Calculated properties

- NH3-promoted aqueous hydrolysis of Si(OH)3-H at the Si-H bond, microsolvated by 3 extra waters, 1 mol/L etchant, associative route: r2SCAN-D4/SMD//B3LYP-D4 (remark: this method missed its lab check; the change with temperature is unreliable) log10 of the pseudo-first-order Eyring rate constant per bond in s⁻¹ at 80 °C and 1 mol/L etchant 1.9
- slab model of the orthorhombic Pca21 Hf0.5Zr0.5O2 (001) surface (free-standing, 6 cation layers), slab with 2 NH3 taken up per side in a 26 Å² cell, c as the polar axis, Hf planes alternating with Zr planes, positive/negative faces defined as cut: r2SCAN on r2SCAN+rVV10 geometries (remark: not checked against measurements; the film left that phase as it relaxed, and what it became depends on the search; sensitive to the arrangement of H) vacuum level offset ΔE_vac (positive polar face minus negative polar face) -0.01 eV
- wurtzite GaN alloyed with Ca and Zr at 16.7% and 16.7% of the cation sites, respectively, ε = 0% (biaxial), (0001) film, Ga32Ca8Zr8N48 SQS supercell, collective wurtzite-to-wurtzite inversion via the layered-hexagonal geometry: DFT-r2SCAN (remark: not checked against measurements) polarization switching barrier 328.6 meV per formula unit, energy offset of the reversed-polarization state from the starting state, without dopant migration -2.4 meV per formula unit, P_sp (half the switching charge along c) 112.9 μC/cm2
- asymmetric 70° GB in hcp Zn with (-1 -4 5 14) of one grain parallel to (3 -2 -1 0) of the other: DFT-r2SCAN (remark: a lower structure may exist; may depend on the cell's size) ΔV/A 0.14 Å
- corundum (aluminum(III) oxide), carbon dopant on an aluminum site next to an yttrium dopant on an aluminum site (C_Al–Y_Al), charge -1, C1 symmetry, local vibrational mode: the 2nd highest of 2 found about its light atoms: PBEsol at r2SCAN's lattice (remark: its lab check passed, but had no case like this; the structure may be metastable in r2SCAN; may lie within the host's longitudinal optical band) wave number within the harmonic approximation 895 1/cm
- a perfect crystal of L12 Al3Sc, pulled normal to (111) at 0 K with the lateral lattice held and no shear, in its smallest cell, which allows no slip: RPBE (remark: not checked against measurements) σ_ideal (peak normal tensile stress) 13.8 GPa
- gallium(III) antimonide (space group #216), Be_i at the Ga-terminated core of the 90° Shockley partial, Burgers vector 1/6⟨112⟩, line along ⟨110⟩, glide plane (111), core structure: glide set, with the double-period reconstruction, one defect per 17.3 Å of line: HSE06 on r2SCAN geometries (remark: the same calculation in r2SCAN missed its lab check in Si; the core shifts or is rebuilt, so it depends on the defects' spacing; an electronic state is unsure) defect–dislocation binding energy at E_F = E_V + 0.1 eV, positive for attraction 1.02 eV, defect–dislocation binding energy at E_F = E_V + 0.68 eV, positive for attraction 0.61 eV
- amorphous In-Ga-Zn-O (In:Ga:Zn = 1:1:4), Zn atom (bonded to 4 O; 3.60 Å from the defect) at an O vacancy holding two H (charge +2; as one H on metal and a hydroxyl; the missing O was bonded to 1 In, 1 Ga and 2 Zn; nearest metals Ga at 1.9 Å, Zn at 2.0 Å, In at 2.6 Å, Ga at 3.3 Å and Zn at 3.5 Å): DFT-r2SCAN (remark: such values missed their lab check; a learned potential made the glass; the structure isn't a minimum in HSE06) nuclear quadrupole coupling constant C_Q of ⁶⁷Zn -28.5 MHz, quadrupolar asymmetry parameter η_Q 0.36
- the reaction SiI2N(C(CH3)(NCH(CH3)2))(CH(CH3)2)* → SiIN(C(CH3)(NCH(CH3)2))(CH(CH3)2)* + I* on Ni/Si-terminated NiSi(010) (axes b < a < c): r2SCAN+rVV10//rev-vdW-DF2 (remark: not checked against measurements) reaction energy for separately adsorbed reactants and products -0.77 eV
- A-type lanthanum sesquioxide, strontium dopant on a lanthanum site next to a zirconium dopant on a lanthanum site (Sr_La–Zr_La), charge 0, atom: Sr with 7 O at 2.42 to 2.97 Å, part of the defect: HSE06 ΔSCF on r2SCAN geometries (remark: such values missed their lab check, which had only other elements) Sr 3d XPS chemical shift vs. Sr on the La site (q = -1) 0.29 eV
- OH-covered a-SiO2 with 4.1 OH sites per nm², reaction O-H* + O-BF2* → (O)2BF* + HF (later ligand exchange; following O-H* + BF3 → O-BF2* + HF; the grafted B is bonded to one O and one OH of the surface), computational cell spanning 1.45 nm^2: HSE06-D3(BJ)//r2SCAN+rVV10 with a CCSD(T) cluster correction (remark: not checked against measurements; one patch of a glass that a learned potential made) reaction energy to the separated products 0.76 eV, surface reaction energy before desorption of the gaseous product 0.49 eV, desorption energy E_des of the gaseous product 0.26 eV
- the Σ9 (221)[1-10] symmetric tilt grain boundary in fcc Cu, pulled along its normal at 0 K with the lateral lattice held, 80-site bicrystal 5.1 Å across at its narrowest with boundaries 12 Å apart, 450 eV cutoff, strain counted from the clean bicrystal's length, tension positive: DFT-PBEsol normal stress σ_n (ε = 13.5%) 12.8 GPa, normal stress σ_n (ε = 15%) 13.8 GPa, normal stress σ_n (ε = 18%) 12.2 GPa
- pristine (0001) facet of Re, ordered monolayer of the amine C18H39N (R-NH2 → RNH2*, R = octadecyl), molecules packed at 3.81 per nm², 1 to a cell: rev-vdW-DF2 (remark: not checked against measurements) reaction energy per molecule relative to the uncoated surface and gas-phase molecules (negative = favorable) -2.56 eV, grafting energy per unit area from the vapour onto the ungrafted surface (negative = favourable) -9.8 eV/nm², work function of the bare surface 5.33 eV
- slab model of the antipolar orthorhombic Pbca HfO2 (001) surface (free-standing, 6 cation layers), indices referred to a 10.0 × 5.2 × 5.0 Å cell, clean surfaces, 2 Al substituting for Hf and 1 O vacancy per 52 Å² surface cell, dopants in the top cation layer: PBEsol on r2SCAN+rVV10 geometries (remark: not checked against measurements) solution energy relative to corundum and monoclinic HfO2 0.123 eV per Al, ΔE_vac(doped) − ΔE_vac(undoped) with ΔE_vac taken as dopant-side face minus far face -0.82 eV
- molybdenum monophosphide (space group #187), potassium dopant on a molybdenum site (K_Mo): DFT-r2SCAN (remark: not checked against measurements) dissolution energy of K with elemental bulk K and Mo as reference states 5.31 eV
- amorphous In-Ga-Zn oxide (In:Ga:Zn = 2:3:1), O atom (bonded to 1 In and 2 Ga; 3.83 Å from the defect) (the higher in coupling of 2 such) at interstitial H (charge +1; as a hydroxyl; nearest metals Ga at 2.5 Å, In at 2.6 Å, In at 2.6 Å, In at 2.8 Å and Zn at 3.2 Å): DFT-r2SCAN (remark: such values missed their lab check; a learned potential made the glass; includes a lasting rearrangement of the glass) NQCC C_Q for ¹⁷O 5.44 MHz, quadrupolar asymmetry parameter η_Q 0.38